DFT results

According to a mean-field microkinetic model on optB88-vdW//rev-vdW-DF2 (worse than guessing on published processes), thermal ALD of Al3Sc on Al/Sc-terminated Al3Sc(111) from ScCl3, then Al(CH3)3, then H2 (doses: 10 Pa for 2 s then 100 Pa for 10 s then 100 Pa for 10 s, with 5 s purges) (remark: this model missed its lab check; saturation is unsure, as dense layers rebuild the surface; growth, with solid C favoured; the co-reactant alone keeps depositing its own metal) has a net Al loading per cycle at T = 400 °C of 2.5 atoms/nm² and a net Sc loading per cycle at T = 400 °C of 0.72 atoms/nm².
At the a mean-field microkinetic model on rev-vdW-DF2 (worse than guessing on published processes) level, thermal ALD of CoAl on Al/Co-terminated CoAl(110) from Co(CH2CHCH2)(CO)3, then Al(CH3CH(CH2)CH3)3 (doses: 10 Pa for 2 s then 100 Pa for 10 s, with 5 s purges) (remark: this model missed its lab check; growth from the precursor alone may be false; the model has no sink for the precursor's carbon, so any that stays limits growth; no growth of CoAl, with solid C favoured; that may be false, as this functional puts deposition too far uphill; a gap in growth may be false, as a full layer can jam in the model) shows a net Al loading per cycle at T = 200 °C of 0.00 atoms/nm², a net Co loading per cycle at T = 200 °C of 0.00 atoms/nm², a net Al loading per cycle at T = 300 °C of 0.00 atoms/nm², a net Co loading per cycle at T = 300 °C of 0.00 atoms/nm², a net Al loading per cycle at T = 400 °C of 0.00 atoms/nm² and a net Co loading per cycle at T = 400 °C of 0.00 atoms/nm².
At the a mean-field microkinetic model on rev-vdW-DF2 (worse than guessing on published processes) level, thermal ALD of Al3Ti on Al-terminated Al3Ti(110) from TiBr4, then Al(C2H5)3 (doses: 10 Pa for 2 s then 100 Pa for 10 s, with 5 s purges) (remark: this model missed its lab check; saturation is unsure, as dense layers rebuild the surface; etching, with solid C favoured; that may be false, as this functional puts deposition too far uphill; the amount may depend on the film's assumed reach; the co-reactant alone keeps depositing its own metal) shows a net Al loading per cycle at T = 400 °C of -7.3 atoms/nm² and a net Ti loading per cycle at T = 400 °C of -2.4 atoms/nm².
At the a mean-field microkinetic model on RPBE//rev-vdW-DF2 (worse than guessing on published processes) level, thermal ALD of TiAl on Al-terminated γ-TiAl(110) from TiCl4, then Al(CH3CH(CH2)CH3)3 (doses: 10 Pa for 2 s then 100 Pa for 10 s, with 5 s purges) (remark: this model missed its lab check; saturation is unsure, as dense layers rebuild the surface; etching; that may be false, as this functional puts deposition too far uphill; the amount may depend on the film's assumed reach) shows a net Al loading per cycle at T = 200 °C of -5.6 atoms/nm², a net Ti loading per cycle at T = 200 °C of -5.6 atoms/nm², a net Al loading per cycle at T = 300 °C of -7.5 atoms/nm², a net Ti loading per cycle at T = 300 °C of -7.5 atoms/nm², a net Al loading per cycle at T = 400 °C of -7.5 atoms/nm² and a net Ti loading per cycle at T = 400 °C of -7.5 atoms/nm².
According to a mean-field microkinetic model on RPBE//rev-vdW-DF2 (worse than guessing on published processes), thermal ALD of IrAl on Al/Ir-terminated IrAl(110) from Ir(C2H4)2Cp, then Al(CH3)3 (doses: 10 Pa for 2 s then 100 Pa for 10 s, with 5 s purges) (remark: this model missed its lab check; the model has no sink for the precursor's carbon, so any that stays limits growth; no growth of IrAl, with solid C favoured; that may be false, as this functional puts deposition too far uphill) has a net Al loading per cycle at T = 100 °C of 0.00 atoms/nm², a net Ir loading per cycle at T = 100 °C of 0.00 atoms/nm², a net Al loading per cycle at T = 200 °C of 0.00 atoms/nm², a net Ir loading per cycle at T = 200 °C of 0.00 atoms/nm², a net Al loading per cycle at T = 300 °C of 0.00 atoms/nm² and a net Ir loading per cycle at T = 300 °C of 0.00 atoms/nm².
According to a mean-field microkinetic model on optB88-vdW//rev-vdW-DF2 (worse than guessing on published processes), Al$_3$Ta thermal ALD (Ta(CH$_3$O)$_5$/purge/AlH$_3$(N(CH$_3$)$_3$)/purge) on Al-terminated Al$_3$Ta(110) (doses: 10 Pa for 2 s then 100 Pa for 10 s, with 5 s purges) (remark: this model missed its lab check; the model has no sink for the precursor's carbon, so any that stays limits growth; some by-products' volatility is assumed; saturation is unsure, as dense layers rebuild the surface; the cycles deposit an excess of the co-reactant's metal, off the film's composition, with solid Al2O3 favoured; the co-reactant alone keeps depositing its own metal) has a net Al loading per cycle at T = 200 °C of 280 atoms/nm² and a net Ta loading per cycle at T = 200 °C of 1.4 atoms/nm².
According to a mean-field microkinetic model on rev-vdW-DF2 (worse than guessing on published processes), thermal ALD of RuAl on Al-terminated RuAl(100) from Ru(tmm)(CO)3, then Al(N(CH3)2)3, then H2 (doses: 10 Pa for 2 s then 100 Pa for 10 s then 100 Pa for 10 s, with 5 s purges, tmm: trimethylenemethane) (remark: this model missed its lab check; growth from the precursor alone may be false; the model has no sink for the precursor's carbon, so any that stays limits growth; no growth of RuAl, with solid C favoured; that may be false, as this functional puts deposition too far uphill; the co-reactant alone keeps depositing its own metal) has a net Al loading per cycle at T = 200 °C of 0.00 atoms/nm² and a net Ru loading per cycle at T = 200 °C of 0.00 atoms/nm².
According to a mean-field microkinetic model on optB88-vdW//rev-vdW-DF2 (worse than guessing on published processes), the NiAl film grown by thermal ALD from successive NiCl$_2$, AlI$_3$ and H$_2$ exposures, in that order, on Al/Ni-terminated NiAl(110) (doses: 10 Pa for 2 s then 100 Pa for 10 s then 100 Pa for 10 s, with 5 s purges) (remark: this model missed its lab check; growth from the precursor alone may be false; self-limited growth, off the film's composition) has a net Al loading per cycle at T = 200 °C of 0.00 atoms/nm², a net Ni loading per cycle at T = 200 °C of 0.79 atoms/nm², a net Al loading per cycle at T = 300 °C of 1.6 atoms/nm² and a net Ni loading per cycle at T = 300 °C of 4.5 atoms/nm².